Calculated properties

tetragonal FeCuCs2Cl6 (I4/mmm) | r²SCAN+rVV10 | volume per atom: 25 Å³/atom
tetragonal lithium iron(III) oxide (P41212) | r²SCAN+U | calculated minimum direct band gap: 3.57 eV
rhombohedral Zn6Co11Lu2 (R-3m), double counting: fixed, kelvin: 600 | PBEsol+DMFT at 600 K with a fixed double counting, paramagnetic | charge gap of the paramagnetic DMFT solution: 0.0 eV | DMFT mass enhancement 1/Z: 2.0 | electronic specific heat coefficient γ per formula unit from dynamical mean-field theory: 206.6 mJ/(mol K²) | maximum single-axis long-lived local moment of the paramagnetic phase from DMFT: 0.7 μB | largest single-axis instantaneous local moment from dynamical mean-field theory: 1.54 μB
BaCeN2 (R-3m) | PBE | density: 6.70 g/cm³ | cohesive energy E_c: 5.22 eV/atom
cubic ordered Cs0.75K0.25Au (Pm-3m) | PBE | density: 5.22 g/cm³ | ΔE vs. competing phases: 30 meV per atom | cohesive energy E_c: 2.18 eV/atom
monoclinic CsGe (C2/c) | HSE06 | calculated E_gap: 1.8 eV
tetragonal LuNaTe2 (I41/amd) | r²SCAN+rVV10 | formation enthalpy: -1.4 eV/atom
orthorhombic BiCs2OF3 (Pmc21) | HSE06 | calculated minimum direct band gap: 4.15 eV
Ti2SbS (P63/mmc) | PBE | formation enthalpy: -1.0 eV/atom
tetragonal Co2La2O5 (I-42m) | r2SCAN | magnetization M: 0.0 μ_B/atom
orthorhombic NiK2As2 (Cmcm) | HSE06 | calculated E_gap: 0.0 eV
hexagonal GaHgBa (P63/mmc) | r²SCAN+rVV10 | bulk modulus B: 37 GPa